Simulation summary

At the ωB97X-D3(BJ) level, the gas-phase reaction between SiH2Cl2 and GeH2 yielding the insertion product GeH2ClSiH2Cl shows a distance between the Si and Cl atoms of the reacting bond in the first reactant of 2.04 Å, a Mayer bond order of the reacting Si-Cl bond in the first reactant of 1.18 and a Hirshfeld partial charge on the Si atom of the first reactant of 0.35 e.